| Crystal | Space group | System | Method | Volume [Å³/atom] |
|---|---|---|---|---|
| Ca6Mg2CN | P4/mmm | at 1 GPa | CHGNet 0.3.0 (machine-learned potential) | 25.3 |
| LaPbBi2 intermetallic | P4/mmm | - | LDA | 29.2 |
| potassium lithium cadmium sulfide (KLiCdS2) | C2/m | - | PBEsol | 24.1 |
| nickel oxide (Ni3O4) | Cmmm | -1.5% biaxial strain in the (001) plane | r²SCAN | 9.2 |
| ScTa2Ga4 | I4/mmm | -1.5% biaxial strain in the (001) plane | SevenNet-l3i5 (machine-learned potential) | 17.5 |
| Ta5Al intermetallic | C2/m | - | r²SCAN | 17.8 |
| Ir3Pd5 intermetallic | Cmmm | - | PBEsol | 14.3 |
| Ni2Ag2In5Bi | P3m1 | +3% biaxial strain in the (0001) plane | SevenNet-0 (machine-learned potential) | 22.2 |